DFT results

Hf2Fe2Zn intermetallic in P4/mbm; DFT (PBEsol); density of states within about 0.4 eV of the Fermi level 0.999 states/eV per atom; spin polarisation near the Fermi level -3.38 %; largest spin moment on one atom 0.187 μB
Ti4AgCu3Al4 intermetallic in Amm2, neutral aluminum antisite on the titanium site (next to 1 Ag, 5 Al, 6 Cu and 4 Ti), supercell size: 36 atoms; r2SCAN+D3(BJ); density of states within about 0.4 eV of the Fermi level 0.540 states/eV per atom; spin polarisation near the Fermi level -1.03 %; largest spin moment on one atom 1.162 μB
B3N2As in R32, O substituting for N (site 2 of 2), 6.25% O; rVV10; density of states within about 0.4 eV of the Fermi level 0.136 states/eV per atom
NbRuAl2 intermetallic in P4/mmm; HSE06 hybrid DFT; density of states within about 0.4 eV of the Fermi level 0.380 states/eV per atom; shear modulus (Hill average) 111.1 GPa; Young's modulus (Hill average) 276.9 GPa; elastic constant C11 352.6 GPa; elastic constant C12 101.8 GPa; elastic constant C13 113.5 GPa